1. La(BF4)3 (P63/m): DFT (r2SCAN) C11 21.7 GPa, C12 12.7 GPa, C13 18.0 GPa, C33 72.4 GPa, C44 17.5 GPa
2. AuAg4Mg (C2/m, #12): DFT (r2SCAN) C46 -0.8 GPa